Calculated properties

Calculations on orthorhombic cesium lead chloride (Pnma, no. 62) with r²SCAN+rVV10 yield a mean Cs Bader volume of 39.8 Å3, a mean Pb Bader volume of 23.5 Å3 and a mean Cl Bader volume of 35.8 Å3.

With DFT (r2SCAN), we obtain for LaRh3Zn2 (P6/mmm, no. 191) a mean La Bader volume of 21.1 Å3, a mean Rh Bader volume of 19.1 Å3 and a mean Zn Bader volume of 12.5 Å3.

With DFT (r2SCAN), we obtain for MnCr2S4 (manganese thiochromite) (C2/m, no. 12) a mean Mn Bader volume of 11.1 Å3, a mean Cr Bader volume of 9.5 Å3 and a mean S Bader volume of 23.0 Å3.

With DFT (r2SCAN), we obtain for Sc6Co2Si (Immm, no. 71) a mean Sc Bader volume of 13.8 Å3, a mean Co Bader volume of 25.1 Å3 and a mean Si Bader volume of 34.5 Å3.

Calculations on Y5Ge3O (P63/mcm, no. 193) with DFT (r2SCAN) yield a mean Y Bader volume of 16.1 Å3, a mean Ge Bader volume of 33.0 Å3 and a mean O Bader volume of 14.0 Å3.

With DFT (r2SCAN), we obtain for La3Ta2N5S2 (I4/mmm, no. 139) a mean La Bader volume of 19.0 Å3, a mean Ta Bader volume of 9.7 Å3, a mean N Bader volume of 13.3 Å3 and a mean S Bader volume of 26.0 Å3.

With DFT (r2SCAN), we obtain for Gd2Ge2O7 (gadolinium pyrogermanate) (P41212, no. 92) a mean Gd Bader volume of 14.4 Å3, a mean Ge Bader volume of 8.0 Å3 and a mean O Bader volume of 14.9 Å3.

With DFT (r2SCAN), we obtain for SrRh2Ir (R-3m) a mean Sr Bader volume of 16.7 Å3, a mean Rh Bader volume of 18.8 Å3 and a mean Ir Bader volume of 19.9 Å3.

With DFT (r2SCAN), we obtain for SrMgRh (P4/nmm, no. 129) a mean Sr Bader volume of 21.8 Å3, a mean Mg Bader volume of 7.1 Å3 and a mean Rh Bader volume of 42.9 Å3.

With DFT (r2SCAN), we obtain for YPS (P4/nmm, no. 129) a mean Y Bader volume of 13.7 Å3, a mean P Bader volume of 20.5 Å3 and a mean S Bader volume of 24.1 Å3.

With DFT (r2SCAN), we obtain for TiNi2Ga5 (I4/mmm, no. 139) a mean Ti Bader volume of 11.1 Å3, a mean Ni Bader volume of 12.2 Å3 and a mean Ga Bader volume of 14.8 Å3.

With DFT (r2SCAN), we obtain for BaCoPuS3 (Cmcm) a mean Ba Bader volume of 26.5 Å3, a mean Co Bader volume of 13.4 Å3, a mean Pu Bader volume of 19.8 Å3 and a mean S Bader volume of 27.8 Å3.

With DFT (r2SCAN), we obtain for NiMn5S8 (F-43m, no. 216) a mean Ni Bader volume of 13.4 Å3, a mean Mn Bader volume of 10.5 Å3 and a mean S Bader volume of 22.9 Å3.

With DFT (r2SCAN), we obtain for La3MgIn2 (P4/mmm, no. 123) a mean La Bader volume of 28.2 Å3, a mean Mg Bader volume of 29.1 Å3 and a mean In Bader volume of 37.2 Å3.

With r²SCAN+rVV10, we obtain for RbHBrF (Cm, no. 8) a mean Rb Bader volume of 27.5 Å3, a mean H Bader volume of 1.6 Å3, a mean Br Bader volume of 44.5 Å3 and a mean F Bader volume of 17.7 Å3.

Calculations on Ti3CuZn12 (P4/mmm, no. 123) with DFT (r2SCAN) yield a mean Ti Bader volume of 11.1 Å3, a mean Cu Bader volume of 13.3 Å3 and a mean Zn Bader volume of 15.1 Å3.

With DFT (r2SCAN), we obtain for Mg4Pd5Pt4 (I4/m) a mean Mg Bader volume of 5.3 Å3, a mean Pd Bader volume of 18.8 Å3 and a mean Pt Bader volume of 21.0 Å3.

Calculations on Tl4CrBr7 (C2/m, no. 12) with r²SCAN+U+rVV10 yield a mean Tl Bader volume of 30.5 Å3, a mean Cr Bader volume of 10.5 Å3 and a mean Br Bader volume of 35.1 Å3.

Calculations on Sc3ZnN (Pm-3m, no. 221) with DFT (r2SCAN) yield a mean Sc Bader volume of 12.1 Å3, a mean Zn Bader volume of 33.9 Å3 and a mean N Bader volume of 14.3 Å3.

Calculations on La3Ni2Sn7 (Cmmm) with DFT (r2SCAN) yield a mean La Bader volume of 23.7 Å3, a mean Ni Bader volume of 16.4 Å3 and a mean Sn Bader volume of 27.6 Å3.

With DFT (r2SCAN), we obtain for V4GaPN2 (P-6m2, no. 187) a mean V Bader volume of 9.0 Å3, a mean Ga Bader volume of 18.6 Å3, a mean P Bader volume of 16.1 Å3 and a mean N Bader volume of 10.0 Å3.

With DFT (r2SCAN), we obtain for MgRh2Bi (P4/mmm, no. 123) a mean Mg Bader volume of 5.4 Å3, a mean Rh Bader volume of 20.6 Å3 and a mean Bi Bader volume of 20.6 Å3.

With DFT (r2SCAN), we obtain for LiSr2AtO6 (C2/m, no. 12) a mean Li Bader volume of 3.1 Å3, a mean Sr Bader volume of 16.5 Å3, a mean At Bader volume of 10.7 Å3 and a mean O Bader volume of 14.4 Å3.

Calculations on CmZr2F12 (C2/m) with DFT (r2SCAN) yield an average Bader volume of Cm of 14.0 Å3, a mean Zr Bader volume of 9.5 Å3 and a mean F Bader volume of 13.5 Å3.

With DFT (r2SCAN), we obtain for FeAu3 (P4/mmm, no. 123) a mean Fe Bader volume of 10.9 Å3 and a mean Au Bader volume of 18.2 Å3.

Calculations on RbErP2O7 (P21/c, no. 14) with DFT (r2SCAN) yield a mean Rb Bader volume of 27.6 Å3, a mean Er Bader volume of 12.8 Å3, a mean P Bader volume of 2.8 Å3 and a mean O Bader volume of 17.4 Å3.

Calculations on Mg2NbRh3 (P4/mmm, no. 123) with DFT (r2SCAN) yield a mean Mg Bader volume of 5.3 Å3, a mean Nb Bader volume of 12.8 Å3 and a mean Rh Bader volume of 22.9 Å3.

Calculations on La4AuGeO (Cmcm) with DFT (r2SCAN) yield a mean La Bader volume of 24.7 Å3, a mean Au Bader volume of 39.6 Å3, a mean Ge Bader volume of 38.5 Å3 and a mean O Bader volume of 13.0 Å3.

With DFT (r2SCAN), we obtain for Sc2NiSi2 (C2/m, no. 12) a mean Sc Bader volume of 11.3 Å3, a mean Ni Bader volume of 15.8 Å3 and a mean Si Bader volume of 21.1 Å3.

Calculations on Y2CoGe6 (Amm2, no. 38) with DFT (r2SCAN) yield a mean Y Bader volume of 15.4 Å3, a mean Co Bader volume of 14.2 Å3 and a mean Ge Bader volume of 21.2 Å3.

With DFT (r2SCAN), we obtain for MnCuSb2 (P-3m1) a mean Mn Bader volume of 13.0 Å3, a mean Cu Bader volume of 14.1 Å3 and a mean Sb Bader volume of 26.9 Å3.

With DFT (r2SCAN), we obtain for KNbV2O8 (Pnma, no. 62) a mean K Bader volume of 20.9 Å3, a mean Nb Bader volume of 8.9 Å3, a mean V Bader volume of 7.6 Å3 and a mean O Bader volume of 16.7 Å3.